First-principles data

| crystal | system | method | remark | result |
|---|---|---|---|---|
| Sc/F co-substituted polar orthorhombic HfO2, Sc at 6.25% of the cation sublattice and F at 3.12% of the anion sublattice | zero external stress, random alloy modelled by one Hf30Sc2O62F2 SQS | r²SCAN | - | orientationally averaged static dielectric constant, clamped cell 21.1; static dielectric tensor component ε11 at fixed strain, with 1 along the long axis a 18.8; static dielectric tensor component ε22 at constant strain 22.6; polar-axis (c) static dielectric constant, strain-clamped 22.0 |
| wurtzite GaN with 8.33% Lu on the cation sublattice | (0001) epitaxial film, biaxial strain of -3%, alloy modelled by one Ga44Lu4N48 SQS, spatially uniform P reversal passing through hexagonal BN-like layers | r2SCAN+rVV10 | - | average displacement of the anions with respect to the cations 1.383 Å; effective charge of an anion over its travel -2.87 e |
| a free-standing (-111) film of 5 cation layers cut from monoclinic (P21/c) ZrO2 | with 2 H2O taken up on each face per 44 Å² cell | one-shot HSE06 on r2SCAN+rVV10 orbitals and geometries | not checked against measurements; sensitive to the arrangement of H | ionisation energy minus that of the adsorbate-free film (taken from the bulk valence band edge, mean of both sides) -0.54 eV |
| amorphous SiO2 with 4.1 OH/nm² | reaction [C4H11O2Si]* + Ru(tmm)(CO)3 → [C4H11O2Si]Ru(tmm)(CO)2* + CO (Ru(tmm)(CO)3 = tricarbonyl(trimethylenemethane)ruthenium) at a full inhibitor layer of butyltrihydroxysilane (bound by Si(nBu)(OH)3 + H* → SiC4H11O2* + H2O; 2.8 per nm²), less one molecule per cell,, 1.45 nm² periodic slab, gas held at 10 Pa | transition-state theory on optB88-vdW//r2SCAN+rVV10 | not checked against measurements; from a constrained structure, not a true saddle; one patch of a glass that a learned potential made; the slab has a lower form; with estimated vibrations | log10 of the first-order rate constant for reaction of the adsorbed species, in s⁻¹, at 250 °C -4.8 |